Simulation summary

wurtzite GaN in P63mc, Mn on Ga's site next to a vacancy of N, charge -1, spin 2, about C1 symmetry, nucleus: N with 4 Ga at 1.92 to 1.97 Å, 3.59 Å from the atom with the most spin, mean of 2 alike by r2SCAN on HSE06 geometries (remark: may be spin-contaminated; in a test radical the isotropic part was over 25% off the all-electron value) -> ¹⁴N Fermi contact hyperfine constant -4.97 MHz, nitrogen-14 anisotropic hyperfine parameter (A∥ − a)/2 -0.31 MHz
HfZrO<sub>4</sub> (hafnium zirconate) in #7, N–Ta defect pair (N<sub>O</sub>–Ta<sub>Hf</sub>), polar orthorhombic phase, Hf and Zr in alternate (001) planes, charge -1, spin 1/2, on the O site with 2 Hf and 2 Zr at a mean 2.19 Å, about C1 symmetry, nucleus: N with 1 Ta at 2.03 Å, 2 Zr at 2.09 to 2.19 Å and 1 Hf at 2.21 Å, part of the defect, 2.03 Å from the atom with the most spin by DD-PBE0 on HSE06 geometries -> ¹⁴N Fermi contact hyperfine constant -2.14 MHz, nitrogen-14 anisotropic hyperfine parameter (A∥ − a)/2 1.05 MHz, ¹⁴N quadrupole coupling constant e²qQ/h 0.86 MHz, ∫(ρ↑ − ρ↓) dV over the atom's Voronoi cell 0.018 electrons